CuInO(PO$_4$) (Pnma, orthorhombic), neutral oxygen monovacancy, Wyckoff 4c, x = 0.43, y = 0.25, z = 0.38, oxygen-rich by DFT (r2SCAN) -> formation energy E$_f$ 3.77 eV
Al$_2$Ge$_2$O$_7$ (C2/c, monoclinic), neutral germanium monovacancy, Ge-rich regime by DFT (r2SCAN) -> formation energy E$_f$ 10.88 eV